{"compound": "strontium lead oxide (Sr3PbO4)", "space_group": "Pm-3m, no. 221", "method": "SevenNet-0 (machine-learned potential)", "bulk modulus B_0 [GPa]": 74}
{"compound": "hafnium zirconium titanium sulfide (HfZrTi2S8)", "system": "antimony dopant on a titanium site (Sb_{Ti}) in a sheet, substituted fraction x = 1/6", "method": "DFT (PBEsol)", "WF [eV]": 5.99}
{"compound": "ZnMg3Ge2O8", "space_group": "R-3m, no. 166", "system": "silicon dopant on a germanium site (Si_{Ge}), substituted fraction x = 1/4", "method": "DFT-LDA", "remark": "doubtful: it includes the strain energy of another functional's geometry", "ΔE_sub [eV]": -3.32}
{"compound": "Nb6VPd", "space_group": "I4/mmm", "system": "Cu substituting for Pd, 1 in 4", "method": "r2SCAN meta-GGA", "cell length a [Å]": 4.604, "c-axis lattice parameter [Å]": 12.84, "⟨d⟩ from the doped site to its 8 NNs [Å]": 2.762, "volume change per atom [%]": -0.435}
{"compound": "SnTe2 (tin ditelluride)", "space_group": "P-3m1, no. 164", "method": "HSE06 hybrid DFT", "electronic density of states near the Fermi level (within about 0.2 eV) [states/eV per atom]": 0.455, "mean Fermi velocity ⟨v_F⟩ [10⁵ m/s]": 9.698}
{"compound": "Ca2Mg2Cu intermetallic", "system": "thin film exposing the (11-20) face, about 8 Å thick, orientation given in the ordered crystal's axes, with barium in place of the outermost calcium", "method": "MS-PBEl", "calculated energy band gap [eV]": 0.00}
{"compound": "hafnium zirconium bismuth phosphide (Hf3ZrBi2P2)", "space_group": "P3m1, no. 156", "method": "r²SCAN+SOC", "electronic density of states near the Fermi level (within about 0.4 eV) [states/eV per atom]": 0.285}
{"compound": "MgCdHg3S5", "space_group": "R3m", "method": "HSE06 hybrid DFT", "calculated direct gap E_g,dir [eV]": 1.095}
{"compound": "Co2NiCu2 intermetallic", "space_group": "R-3m, no. 166", "system": "(10-11) facet, 4.3 Å thick film", "method": "EAM (force field)", "surface energy per unit area [J m⁻²]": 1.98}
{"compound": "magnesium vanadium iodide (Mg2VI6)", "space_group": "C2/m, no. 12", "system": "isolated sheet, 2-layer", "method": "DFT-LDA", "conduction band minimum below the vacuum level [eV]": 3.62}
{"compound": "TiTaNbCo9 intermetallic", "space_group": "P4mm, no. 99", "system": "neutral vacant tantalum site (Va_{Ta}), 48-atom supercell", "method": "DFT (PBEsol)", "remark": "doubtful", "electronic density of states near the Fermi level (within about 0.4 eV) [states/eV per atom]": 1.297, "spin polarization near the Fermi level [%]": -13.98, "total magnetization of the cell [μB]": 9.767, "highest spin magnetic moment among all atomic sites [μB]": 0.826}
{"compound": "TiZrS2Se2", "space_group": "P2/m, no. 10", "method": "HSE06+D3(BJ)", "volume per atom [Å³/atom]": 20.8}
{"compound": "Mn2NiAl3 intermetallic", "space_group": "P4/mmm, no. 123", "system": "(101) facet, 8.0 Å thick film", "method": "HISS", "calculated energy band gap [eV]": 0.00}
{"compound": "wolframite-type MgWO4", "space_group": "P2/c", "system": "Zn substituting for W, 1 in 4", "method": "HSE06 hybrid DFT", "cell length a [Å]": 4.649, "b lattice parameter [Å]": 5.714, "c-axis lattice parameter [Å]": 5.053, "⟨d⟩ from the doped site to its 6 NNs [Å]": 2.038, "volume change per atom [%]": 2.340}
{"compound": "TlIO3 (thallium(I) iodate)", "space_group": "R3m, no. 160", "method": "HSE06 hybrid DFT", "calculated largest gap near E_F [eV]": 3.795, "calculated E_gap (HOMO-LUMO) [eV]": 3.795}
{"compound": "MgHg4STe4", "space_group": "I-4m2", "system": "(100) surface, 9.1 Å film", "method": "r2SCAN meta-GGA", "conduction band minimum below the vacuum level [eV]": 4.49}
{"compound": "MnRhNiGa intermetallic", "space_group": "F-43m, no. 216", "system": "neutral gallium-on-nickel antisite (Ga_{Ni}), 32-atom supercell", "method": "r2SCAN meta-GGA", "average outward displacement of the defect's nearest neighbors [Å]": 0.053, "maximum displacement of a host atom from its unrelaxed position [Å]": 0.075}
{"compound": "B5P2AsSb2 (11-20)", "space_group": "R3m, no. 160", "system": "6.9 Å thick film", "method": "DFT (PBEsol)", "surface energy per unit area [J m⁻²]": 1.35}
{"compound": "Ru4Zn2SnGe", "space_group": "P4/mmm", "system": "neutral Ge-on-Zn antisite (8-fold site), 32-atom cell", "method": "HSE06 hybrid DFT", "electronic density of states near the Fermi level (within about 0.4 eV) [states/eV per atom]": 0.572}
{"compound": "Ti3CrC2N2", "space_group": "P4mm, no. 99", "method": "r²SCAN+rVV10", "electronic density of states near the Fermi level (within about 0.4 eV) [states/eV per atom]": 0.225, "highest spin magnetic moment among all atomic sites [μB]": 2.296}
{"compound": "rubidium palladium oxide (Rb2PdO2)", "space_group": "Cmc21, no. 36", "system": "(010) facet, 5.6 Å thick film", "method": "WC", "remark": "doubtful: it includes the strain energy of another functional's geometry", "surface energy per unit area [J m⁻²]": 0.41}
{"compound": "hafnium niobium tungsten carbide (Hf2NbWC4)", "space_group": "P-1, no. 2", "method": "DFT (PBEsol)", "electronic density of states near the Fermi level (within about 0.4 eV) [states/eV per atom]": 0.311}
{"compound": "Ti2ZrCo3 intermetallic", "space_group": "P4/mmm, no. 123", "method": "HSE06 hybrid DFT", "electronic density of states near the Fermi level (within about 0.4 eV) [states/eV per atom]": 0.531}
{"compound": "Fe2PtNi intermetallic", "space_group": "I-4m2, no. 119", "system": "(100) facet, 3.7 Å thick film", "method": "DFT (PBEsol)", "electronic density of states near the Fermi level (within about 0.2 eV) [states/eV per atom]": 1.080, "spin polarization near the Fermi level [%]": -57.37, "highest spin magnetic moment among all atomic sites [μB]": 2.998}